Computed values

Au2AgCu2Zn2 (C2/m, monoclinic) | DFT-PBEsol | K0 141 GPa
Y3ScGeBiTe2 (Pm, monoclinic) | DFT-HSE06 | cell volume per atom 28 Å^3/atom
CaO2 (C2/c) | B3PW91 | calculated bandgap energy 5.6 eV
rhombohedral MoS2, +2.25% shear strain between [11-20] and [0001] | DFT (LDA) | calculated bandgap energy 0.7 eV
AgAu3Bi4O8 (R-3m, rhombohedral) | DFT-PBEsol | Debye temperature ΘD from the average sound velocity 170.8 K
CoTi2Se4 (C2/m, monoclinic) | BEEF-vdW | N(E) within ~0.2 eV of EF 0.587 states/eV per atom | spin polarization near EF -39.94 % | largest local spin magnetic moment μ_spin 1.520 μB
VMo2Si2C5 (P3m1, trigonal) | SevenNet-l3i5 (machine-learned potential) (remark: without LO-TO splitting) | highest Γ-point phonon frequency 889 cm-1
CuPS3 (P4_2/mnm, tetragonal), at 1 GPa | DFT-r2SCAN | cell volume per atom 20 Å^3/atom
Ag2SiO3 (P212121), +0.75% biaxial strain in the (001) plane | B3LYP | calculated bandgap energy 2.4 eV
Ge2SnSeTe2 (Immm, orthorhombic) | DFT-PBEsol | ΔHf -0.2 eV/atom
Na2MnF4 (Fmmm, orthorhombic) | DFT (LDA) | largest local spin magnetic moment μ_spin 4.019 μB
Mo2VReS8 (Imm2, orthorhombic) | rVV10 | K0 57 GPa
VW4Ge3 (I4/mcm, tetragonal), +0.75% biaxial strain in the (001) plane | DFT-r2SCAN | a 9.899 Å | unit cell dimension c 4.862 Å | crystallographic density Dx 14.00 g cm⁻³ | average distance from each atom to its closest neighbor 2.559 Å | minimum distance from V to its nearest neighbors 2.431 Å | longest V–X distance (X = first-shell neighbor) 2.582 Å
Fr2NiF6 (Fm-3m) | DFT-r2SCAN | calculated bandgap energy 2.3 eV
Mg2NiCu3 (R-3m, rhombohedral) | PET-OMat-S (machine-learned potential) | single-crystal elastic constant C44 40.17 GPa | Poisson's ratio (Voigt–Reuss–Hill average) 0.305 | longitudinal sound speed in the polycrystalline material 5.216 km/s | speed of sound (shear waves, polycrystal) 2.761 km/s | Debye temperature ΘD from the average sound velocity 380.9 K
Sc5In4Ge (P4/mmm, tetragonal) | DFT-PBEsol | N(E) within ~0.2 eV of EF 1.068 states/eV per atom
CuF3 (C2/m, monoclinic) | rev-vdW-DF2 | cell volume per atom 12 Å^3/atom
TaCo2Ga (P4/mmm, tetragonal) | DFT-r2SCAN | crystallographic density Dx 11.63 g cm⁻³ | average distance from each atom to its closest neighbor 2.576 Å | a 4.169 Å | unit cell dimension c 3.028 Å | ⟨d⟩ from the Co site to its 14 NNs 2.747 Å
ScZr4TiSn4 (P4/m, tetragonal) | DFT-r2SCAN | single-crystal elastic constant C33 151.7 GPa | single-crystal elastic constant C44 81.64 GPa | Poisson's ratio (Voigt–Reuss–Hill average) 0.258 | longitudinal sound speed in the polycrystalline material 5.209 km/s | speed of sound (shear waves, polycrystal) 2.974 km/s | Debye temperature ΘD from the average sound velocity 348.6 K
Na3SiH7 (P4/mbm) | PET-MAD-S 1.6 (machine-learned potential) | G_VRH 13.57 GPa | polycrystalline Young's modulus (Hill) 34.90 GPa | single-crystal elastic constant C11 37.00 GPa | single-crystal elastic constant C12 25.10 GPa | single-crystal elastic constant C13 15.65 GPa | single-crystal elastic constant C33 59.34 GPa
Rh8Ge (I4/mmm, tetragonal), +3% biaxial strain in the (110) plane | DFT-PBEsol | N(E) within ~0.2 eV of EF 1.421 states/eV per atom | energy relative to the unstrained structure 17.85 meV atom⁻¹ | mean in-plane stress σ∥ (positive = tensile) 6.647 GPa
CsCaSbCl6 (P312) | MGGAC | electron band mass 1.51 m_e
In2S2Se (R-3m, rhombohedral) | rev-vdW-DF2 | K0 39 GPa
Fe5PtPdNi (Amm2, orthorhombic), +1% biaxial strain in the (001) plane, other dimensions held | EAM (force field) | energy relative to the unstrained structure 2.311 meV atom⁻¹ | mean in-plane stress σ∥ (positive = tensile) 2.969 GPa